| formula | symmetry | method | remark | lowest optical phonon frequency at Γ (imaginary shown as negative) [cm-1] |
|---|---|---|---|---|
| Mn2FeAl3 | P4/mmm | SevenNet-0 (machine-learned potential) | - | 127.5 |
| La2PTe | R3m | GGA-PBEsol | - | 101.4 |
| Ag4Zn5 | I4/mmm | GGA-PBEsol | - | 81.20 |
| VSi2O6 | C2/c | CHGNet 0.3.0 (machine-learned potential) | - | 93.67 |
| CrPd3Cu3 | P63/m | PET-OMat-S (machine-learned potential) | not the ground state | 75.87 |
| Ti5Ir6Zn | Immm | PET-OMat-S (machine-learned potential) | - | -25.68 |
| CaRuRhC2 | I-4m2 | GGA-PBEsol | - | 79.47 |
| VMnGa | I4mm | GGA-PBEsol | - | 185.5 |
| La6ZnIn5 | Cmmm | PET-OMat-S (machine-learned potential) | - | 14.50 |
| CoPt | P-3m1 | GGA-PBEsol | - | 48.57 |
| V5Ge | Cmmm | GGA-PBEsol | - | 124.0 |
| LiRhSe2 | P-3m1 | PET-MAD-S 1.6 (machine-learned potential) | - | 179.1 |
| Pb2FeBiO6 | C2/m | GGA-PBEsol | not the ground state | 14.30 |
| FeCo3 | P-3m1 | SevenNet-l3i5 (machine-learned potential) | - | 60.87 |
| Hf2ZnC | P63/mmc | GGA-PBEsol | - | 32.58 |
| CaFeNiSi2 | I-4m2 | GGA-PBEsol | - | 211.3 |